DFT results

[r2SCAN] diamond cubic Si in Fd-3m, C on Si's site next to Pt on Si's site, net spin 0 μB at charge 0 and 1 μB at charge -1 (remark: such energies were too low in their lab check): vertical photoionization energy (electron release from charge -1) = 0.13 eV, vertical emission energy if radiative (hole capture at charge -1) = 0.64 eV
[DD-r²SCAN] diamond (C), Sn–vacancy pair, net magnetization 1 μB (q = +1), 2 μB (q = 0) (remark: such values missed their lab check): relaxation energy (charge +1, from the geometry of charge 0) = 0.05 eV, Huang Rhys factor (charge +1, from the geometry of charge 0) = 0.41, effective phonon energy (charge +1, along the +1/0 configuration coordinate) = 117 meV, relaxation energy (charge 0, from the geometry of charge +1) = 0.05 eV, Huang Rhys factor (charge 0, from the geometry of charge +1) = 0.41, effective phonon energy (charge 0, along the +1/0 configuration coordinate) = 119 meV
[r²SCAN+rVV10 on rescaled rev-vdW-DF2 geometries] Si-terminated IrSi(011) slab with Pd substituted at one Si site 1.5 Å below the surface, shortest axis b, longest axis c (remark: the same calculation in rev-vdW-DF2 missed its lab check on pure metals; a whole plane shifted sideways, so it may depend on the slab's size; reference state: a whole plane shifted sideways, so it may depend on the slab's size): segregation energy (from the like site 4.5 Å deep, negative if this site is favored) = -0.43 eV
[PBE0-D3(BJ)//ωB97X-D3(BJ)] reactant adduct in the vapor-phase protolysis step Ti(OH)Cl3 + H2O → Ti(OH)2Cl2 + HCl, spin singlet (remark: not checked against measurements): enthalpy at 298 K relative to the separated reactants = -32.1 kJ/mol
[r2SCAN] hexagonal La2O3 in P-3m1, C replacing O, total magnetic moment 1 μB for q = +3 and 2 μB for q = +2, metastable configuration at q = +2 (remark: one charge is never the lowest (negative U); from an extrapolated curve; such barriers missed their lab check, and real ones can be far lower): classical capture barrier from the configuration-coordinate curves (electron capture at charge +3) = 0.00 eV, Marcus capture barrier (electron capture at charge +3) = 0.00 eV
[LDA] Co substituting for Ni at the Σ5 (210)[001] symmetric tilt grain boundary in CsCl-type NiAl, 1.36 solute atoms per nm² (remark: the solute's site lies off the boundary plane; the functionals differ on the solute's moment): magnetic moment of the Co solute = 0.00 μB
[r2SCAN] Ti5Si3 in P63/mcm, boron trapped by the titanium vacancy, lowest-energy Ti site, B with 1 Si and 8 Ti nearest neighbours, one Si shifted onto an Ti site: Bader charge of B = -1.78 e, Bader volume of B = 15.8 Å³
[PBEsol on r²SCAN geometries] Sb on Pd's site in amorphous Pd80Si20, mean over sites (remark: not checked against measurements; a learned potential made the glass; sites were chosen for an easy hop of the host's atom): barrier to hop into a neighbouring Pd vacancy = 0.25 eV
[HSE06 on r²SCAN+rVV10 geometries] polar o-ZrO2 with 6.25% of the cations replaced by Sr and 3.12% of the O sites left vacant as compensation, in-plane lattice fixed to the polar phase's (111) plane at +2% biaxial strain, most stable orientation of this phase, one Zr30Sr2O62 special quasirandom structure (remark: not checked against measurements; the best-oriented polar phase is strongly distorted): calculated band gap (counting any defect levels) = 5.30 eV
[PBE0-D3(BJ)/SMD//B3LYP-D4] conversion of H3PO4 and Ti(OH)(OSiH3)3 to Ti(OH)(OSiH3)2(OP(O)(OH)2) and SiH3(OH) in aqueous medium, pure water as a continuum only, non-dissociated solutes at 1 mol/L (remark: checked against only a few measurements): Gibbs energy of reaction at 25 °C = 6.0 kJ/mol
[rev-vdW-DF2] the reaction Ni(dmap)2* → Ni(dmap)* + dmap* on Ni/Si-terminated NiSi(111) precovered with 2.6 H per nm², 1.54 nm² cell, dmap: 1-dimethylamino-2-propoxide (remark: this method missed its lab check on clean surfaces' barriers): activation barrier from the adsorbed reactant = 0.35 eV, energy of the transition state relative to the gas-phase reactant = -3.64 eV
[harmonic transition-state theory on rev-vdW-DF2] reaction Ru(C2H5)Cp(CO)2* → Ru(C2H5)(CO)2* + (Cp)* on Ru(0001) precovered with 5.0 O per nm², 1.59 nm² of surface per periodic cell (remark: this method missed its lab check on clean surfaces' barriers; the barrier may be too high, as the path starts above the reactants' lowest state; DFT didn't follow the whole path; may be too fast, as any rise to the separated fragments isn't counted): log10 of the forward rate constant in s⁻¹ (200 °C) = 1.8, log10 of the forward rate constant in s⁻¹ (300 °C) = 3.7, log10 of the forward rate constant in s⁻¹ (400 °C) = 5.0, log10 of the reaction probability per collision from the gas (300 °C, if the layer doesn't block it) = 0.0
[DD-r²SCAN] α-Al2O3 in R-3c, Si on Al's site next to interstitial H, net spin 1 μB at charge +1 and 0 μB at charge 0, in a metastable form at charge 0 (remark: one charge is never the lowest (negative U); such values missed their lab check): relaxation energy (charge +1, from the geometry of charge 0) = 2.69 eV, Huang Rhys factor (charge +1, from the geometry of charge 0) = 46, effective phonon energy (charge +1, along the +1/0 configuration coordinate) = 54 meV, relaxation energy (charge 0, from the geometry of charge +1) = 2.58 eV, Huang Rhys factor (charge 0, from the geometry of charge +1) = 44, effective phonon energy (charge 0, along the +1/0 configuration coordinate) = 54 meV
[HSE06 on r²SCAN geometries] AlN in P63mc, (10-10) cleavage through a layer of substitutional Se on N sites, wurtzite, 1.62 Se atoms/nm² (1 per 4 primitive surface cells), charge-neutral supercell, cleaved across an interlayer spacing of 1.79 Å, both faces terminated by Al and N (remark: not checked against measurements; may depend on the slab's thickness): change in the relaxed work of separation per Se atom (its segregation energy from the crystal to the new surface, negative if it embrittles) = -5.30 eV, relative change in the relaxed work of separation (from the pure crystal's) = -29.4 %, relaxed work of separation (both faces together) = 3.30 J/m²
[RPBE on r²SCAN+rVV10 geometries] Pt(111)/Pca2_1-Hf0.5Zr0.5O2(111)/Pt(111) junction in short circuit, 6 cation planes thick, ordered alloy, fcc Pt strained to fit the film, abrupt single-domain model, polarization counted from cubic fluorite, with 1/2 O removed for each outermost cation at its top interface (remark: not checked against measurements; an electrode reconstructed; such voltages were far off in lab checks, mostly with the wrong sign): built-in voltage (top electron barrier minus bottom, at zero displacement field) = -0.21 V
[DD-PBE0 on HSE06 geometries] rutile GeO2 in P42/mnm, O vacancy adjacent to F replacing O, charge 0, spin 1/2, about C2v symmetry, nucleus: O with 3 Ge at 1.87 to 1.92 Å, 4.44 Å from the atom with the most spin, mean of 2 alike: isotropic ¹⁷O hyperfine coupling a = -3.58 MHz, axial ¹⁷O hyperfine coupling b (A∥ = a + 2b) = -0.53 MHz, quadrupole coupling eQVzz/h of ¹⁷O = 7.89 MHz, net spin on the atom (in its Voronoi cell) = 0.003 electrons
[r²SCAN+rVV10] orthorhombic (Pca2_1) Hf0.5Zr0.5O2(001) ferroelectric capacitor with O-terminated IrO2(100) electrodes at zero bias, 8 cation planes thick, ordered alloy, rutile IrO2 strained to fit the film, abrupt single-domain model, polarization counted from cubic fluorite, with 1/2 N added for each outermost cation at its top interface (remark: not checked against measurements; an electrode reconstructed; such voltages were far off in lab checks, mostly with the wrong sign): built-in voltage (top electron barrier minus bottom, at zero displacement field) = 0.40 V
[r2SCAN] h-BN in P63/mmc, N on the B site adjacent to C replacing B, at the measured lattice, charge -1, C1 symmetry, atom: the defect's C, with 3 N as neighbours (remark: the structure may be metastable in r2SCAN): single-atom (Einstein) wavenumber (stiffest axis, with all other atoms held) = 1292 cm-1, single-atom (Einstein) wavenumber (middle axis, with all other atoms held) = 1044 cm-1, single-atom (Einstein) wavenumber (softest axis, with all other atoms held) = 638 cm-1
[r2SCAN] TaN in P-6m2, diffusion of interstitial Ga: Bader charge of Ga (in the lowest state) = -0.43 e, magnetic moment of Ga (in the lowest state) = 0 μB, relaxation volume (in the lowest state) = 22.7 Å³, shortest Ga-N distance (in the lowest state) = 1.86 Å, shortest Ga-Ta distance (in the lowest state) = 2.38 Å
[ωB97M-V/C-PCM//B3LYP-D4] the aqueous cleavage of the Si-Br bond of Si(SiH3)3-Br (a cluster model of silicon after a halogen's etch) by HO2⁻ (keeping its O-O bond), 3 further explicit waters, etchant at 1 mol/L, associative path (remark: this method missed its lab check; the change with temperature is unreliable; rough, as its top isn't a saddle): log10 of the Eyring rate per bond in s⁻¹ (80 °C, 1 mol/L of etchant) = 8.1
[r²SCAN ΔSCF on r²SCAN+rVV10 geometries] a-SiO2 functionalized with OH at 4.1 groups/nm², W atom (in a molecule with no bond to the surface; bonded to 6 Cl) of intact adsorbed WCl6, coverage = 0.69/nm2 (remark: not checked against measurements; one small patch, and a learned potential made the glass; the surface is metastable, as it has a lower form; less sure, as electrons probably drifted into a level that the hole pulls down; less sure for a transition metal in a compound): core-level W 4f7/2 binding-energy shift (relative to W bonded to 6 Cl in gaseous WCl6) = -0.61 eV, final-state (screening) part of the W 4f7/2 shift (relative to W bonded to 6 Cl in gaseous WCl6) = -0.87 eV
[r2SCAN] AlAs in F-43m, B_Al substitutional defect at a 90° Shockley partial with As core, Burgers vector 1/6⟨112⟩, line along ⟨110⟩, glide plane (111), core structure: glide set, with the double-period reconstruction, one defect per 16.1 Å of line: distance from B to its nearest atom (in the bulk, charge 0) = 2.17 Å, Löwdin charge of B (in the bulk, charge 0) = -0.33 e, relaxation volume (in the bulk, charge 0) = -20.9 Å³
[rev-vdW-DF2] adsorbate-free monoclinic HfO2(001) surface, ordered monolayer of the carboxylic acid C12H25NO2 (R-COOH → RCOO* + H*, R = 11-aminoundecyl, H* on a surface anion), 2-molecule cell, 2.53 molecules/nm² (remark: this kind of calculation missed its lab check; such changes were mostly too negative; the surface may rebuild to a lower form; includes a rearrangement of the surface): change in work function on coating (the step in the vacuum level, with no band bending) = -1.46 eV
[r2SCAN] ZrHfO4 in Pc, O vacancy adjacent to W replacing Hf, polar orthorhombic phase, alternating Hf/Zr (001) layers, charge state +2, O site coordinated by 2 Hf (2.13–2.25 Å) and 2 Zr (2.13–2.26 Å) (remark: the ground state's spin is unsure): Bader charge of O (mean over 2 atoms 2.0 Å from the defect's centre) = -1.31 e, Bader charge of O (one atom 2.1 Å from the defect's centre) = -1.31 e, Bader charge of O (one atom 2.6 Å from the defect's centre, the lower in value of 2 sorts there) = -1.27 e, Bader charge of O (one atom 2.6 Å from the defect's centre, the higher in value of 2 sorts there) = -1.18 e, Bader charge of Zr (mean over 2 atoms 2.7 Å from the defect's centre) = 2.58 e, Bader charge of O (one atom 2.9 Å from the defect's centre) = -1.26 e